First-principles data

With HSE12s, we obtain for Sn2Ge2SeS5 [P21] a calculated band gap E_g of 2.11 eV.
With DFT-HSE06, we obtain for orthorhombic CsRbK2Lu4P4O2 [Amm2, No. 38] a calculated band gap E_g of 0.95 eV.
With DFT-HSE06, we obtain for cubic barium molybdenum tungsten oxide Ba2MoWO6 [Fm-3m, No. 225] a calculated band gap E_g of 0.00 eV.
Calculations on the (11-20) facet of hexagonal barium palladium phosphide BaPdP [P-6m2, No. 187] (8.3 Å film) with DFT-HSE06 yield a calculated band gap E_g of 0.00 eV.
With HISS, we obtain for trigonal SbSe2 [P-3m1, No. 164] a calculated band gap E_g of 0.00 eV.
Calculations on the (101) facet of tetragonal intermetallic ScCr2Ga4 [I4/mmm, No. 139] (3.9 Å film) with DFT-r2SCAN yield a calculated band gap E_g of 0.00 eV.
With DFT-r2SCAN, we obtain for the (10-11) facet of rhombohedral intermetallic Ta2W3 [R-3m, No. 166] (15.0 Å film) a calculated band gap E_g of 0.00 eV.
With HISS, we obtain for the (010) facet of orthorhombic tantalum vanadium germanide TaVGe [Pnma, No. 62] (3.4 Å film) a calculated band gap E_g of 0.00 eV.
With HISS, we obtain for the (010) facet of orthorhombic molybdenum indium oxide MoInO4 [Cmmm, No. 65] (13.6 Å film) (remark: doubtful: the run may have ended in a false, metastable or unconverged electronic or spin state) a calculated band gap E_g of 0.00 eV.
Calculations on the (10-10) facet of hexagonal scandium zirconium oxide Sc2ZrO [P63/mmc, No. 194] (5.4 Å film) with DFT-HSE06 yield a calculated band gap E_g of 0.00 eV.
With DFT-PBEsol, we obtain for the (110) facet of monoclinic intermetallic Y8RuCu2 [C2/m, No. 12] (9.6 Å film) a calculated band gap E_g of 0.00 eV.
Calculations on monoclinic AlIn4GaP4As2 [Cm, No. 8] with DFT-HSE06 yield a calculated band gap E_g of 1.40 eV.
With DFT-r2SCAN, we obtain for cubic thallium vanadium fluoride Tl2VF6 [Fm-3m, No. 225] (remark: doubtful: the cell's symmetry or starting geometry may have kept it from a lower structure) a calculated band gap E_g of 0.00 eV.
With DFT-HSE06, we obtain for the (10-10) facet of hexagonal intermetallic Hf6GaBi2 [P-62m, No. 189] (19.7 Å film) a calculated band gap E_g of 0.00 eV.
With DFT-PBEsol, we obtain for the (100) surface of CoPtPdNi [I-4m2] (7.5 Å film) a calculated band gap E_g of 0.00 eV.
Calculations on the (110) facet of cubic intermetallic CaZnSn [F-43m, No. 216] (11.7 Å film) with r²SCAN+D3(BJ)-ATM yield a calculated band gap E_g of 0.00 eV.
Calculations on the (100) surface of Sc4TiN4 [I4/m] (3.5 Å film) with HISS (remark: doubtful) yield a calculated band gap E_g of 0.51 eV.
Calculations on a thin film exposing the (100) face of barium palladium antimonide BaPd2Sb2 (about 7 Å thick, with Pt for the outermost Pd) with vdW-DF3-opt1 yield a calculated band gap E_g of 0.00 eV.
Calculations on the (110) surface of ZrTi2Fe3 [P4/mmm] (8.4 Å film) with PBEsol+DMFT yield a calculated band gap E_g of 0.00 eV.
With DFT-HSE06, we obtain for the (11-20) facet of hexagonal intermetallic LaCo2 [P6/mmm, No. 191] (7.8 Å film) a calculated band gap E_g of 0.00 eV.
With BLYP, we obtain for the (100) facet of triclinic lanthanum cobalt nitride LaCoN3 [P-1, No. 2] (12.1 Å film) a calculated band gap E_g of 0.38 eV.
With HISS+SOC, we obtain for Co2HfGe2 [Fmmm] a calculated band gap E_g of 0.00 eV.
With HISS+SOC, we obtain for the (001) facet of cubic silver sulfide AgS2 [Pa-3, No. 205] (9.2 Å film) a calculated band gap E_g of 0.00 eV.
Calculations on tetragonal calcium rhodium gallium silicide CaRh2GaSi [I4mm, No. 107] with DFT-HSE06 yield a calculated band gap E_g of 0.00 eV.